With DFT (r2SCAN), we obtain for the (110) surface of Fe$_{4}$ZnGa (C2/m, monoclinic) (d$_{slab}$ = 14.0 Å) (remark: doubtful: the result may have an error that comes from the set-up or the analysis) a maximum spin magnetic moment on a single atom of 2.944 Bohr magnetons.

Calculations on neutral Va$_{\mathrm{Ag}}$ in Au$_{2}$AgAlTe$_{4}$ (I-42m, tetragonal) (supercell of 32 atoms) with hybrid DFT (HSE06) yield a N(E) within ~0.4 eV of E$_{F}$ of 0.525 states/eV per atom.

Calculations on a two-dimensional structure of PtTa$_{2}$S$_{2}$Se$_{4}$ with hybrid DFT (HSE06) yield a vacuum work function of 5.3 eV.

Calculations on S substituting for Se (site 1 of 3) in a sheet of W2Se3Te (5.56% S) with DFT (r2SCAN) (remark: doubtful) yield an electron affinity of 5.2 eV.

With DFT (PBEsol), we obtain for the (11-20) surface of RuCo$_{2}$Ni (P-6m2, hexagonal) (d$_{slab}$ = 3.8 Å) a vacuum work function of 4.5 eV.

With DFT (PBEsol), we obtain for a neutral In interstitial in ZrPdIn2 (P4/mmm) (32-atom cell) a N(E) within ~0.4 eV of E$_{F}$ of 0.449 states/eV per atom.

With hybrid DFT (HSE06), we obtain for the (100) surface of HfCuSi$_{2}$ (P4/nmm, tetragonal) (d$_{slab}$ = 5.5 Å) (remark: doubtful: it includes the strain energy of another functional's geometry) a surface formation energy of 2.2 J/m^2.

Calculations on the (001) surface of ZnO (Pnma, orthorhombic) (d$_{slab}$ = 10.4 Å) with HLE16 yield a theoretical E$_{g}$ of 2.9 eV. In experiments on bulk ZnO (phase not stated), the band gap is 3.4 eV (Zn-excess phosphor).

With DFT (r2SCAN), we obtain for the (10-10) surface of Sc3RuCo2Sn3 (P-62m) (12.8 Å film) a net magnetization of 0.0 Bohr magnetons per atom.

Calculations on Ni2Si (P-62m) with r²SCAN+rVV10 (remark: doubtful: it includes the strain energy of another functional's geometry) yield a ΔH$_{f}$ of -0.5 eV atom⁻¹. Experimentally, Ni2Si (Pnma) has a formation enthalpy of -33.5 kcal/mol (298 K, listed as formation energy).

Calculations on the (10-10) surface of Sc6ZnTe2 (P-62m) (20.0 Å film) with DFT (PBEsol) yield a N(E) within ~0.2 eV of E$_{F}$ of 1.227 states/eV per atom.

Calculations on Pb$_{\mathrm{Si}}$ in alpha-cristobalite SiO$_{2}$ (site fraction 1/8) with DFT (r2SCAN) yield a substitution energy of 7.7 eV.